| Crystal | Space group | Theory | Optical dielectric constant (real part, 633 nm) | Imaginary part of the dielectric function at 633 nm |
|---|---|---|---|---|
| monoclinic Ca2ZnGa6 | C2/m, monoclinic | r²SCAN | -12 | 29 |
| monoclinic Ba2ZnGa3 | Cm, monoclinic | r²SCAN | 5.6 | 25 |
| tetragonal Fe5Zn2Al | I4/mmm, tetragonal | r²SCAN | -6.3 | 19 |
| tetragonal Ba3Au2Zn | P4/mmm, tetragonal | r²SCAN | -3.4 | 6.7 |
| tetragonal HoCoGa5 | P4/mmm, tetragonal | r²SCAN | 8.1 | 23 |
| rhombohedral Ta4NbSn2 | R-3m, rhombohedral | r²SCAN | 3.0 | 22 |
| tetragonal La2Rh4AuSb3 | P-4m2, tetragonal | r²SCAN | 3.2 | 15 |
| rhombohedral Sc4NiZnGa2 | R-3m, rhombohedral | r²SCAN | 5.7 | 18 |
| orthorhombic Sr6CaMg5 | Cmmm, orthorhombic | r²SCAN | -5.1 | 7.3 |
| tetragonal Sc3RuAg2 | P4/mmm, tetragonal | r²SCAN | -1.0 | 15 |
| Rh3SnB | I4/mcm | r²SCAN | 1.1 | 23 |
| tetragonal ordered MgIn0.25Ga3.75 | P4/mmm, tetragonal | r²SCAN | -49 | 21 |
| tetragonal NbAgAu2 | P4/mmm, tetragonal | r²SCAN | -11 | 18 |
| tetragonal Y2Cu3AuAl4 | P-4m2, tetragonal | r²SCAN | -8.2 | 8.5 |
| orthorhombic BaMg5Si2 | Immm, orthorhombic | r²SCAN | 12 | 24 |
| monoclinic La2Rh2Sn | C2/c, monoclinic | r²SCAN | 2.8 | 20 |